Calculated properties

Sb6S4Te5 in Cm, monoclinic, nanosheet, 2 layers
functional: DFT (LDA)
remark: doubtful
CBM depth below vacuum: 4.7 eV

Pb2Sn2HgS5 (lead tin mercury sulfide) in Cm, monoclinic, Br incorporated on the S sublattice (site 5 of 5), 1 in 15
functional: r²SCAN+rVV10
remark: doubtful
energy of substitution: 0.2 eV

ordered Hg0.6Zn0.4Se in Cm, monoclinic, Ag incorporated on the Hg sublattice (site 2 of 3), 1 in 9
functional: DFT-r2SCAN
remark: doubtful: the moment doesn't fit the electron count, so bands are partly filled on this k-mesh
net magnetic moment of the simulation cell (spin only): 0.555 Bohr magnetons
maximum local spin moment: 0.073 Bohr magnetons

monoclinic indium orthoniobate
functional: B3LYP
calculated largest spacing between adjacent energy levels near the Fermi level: 5.114 eV
calculated energy gap between occupied and unoccupied states: 5.114 eV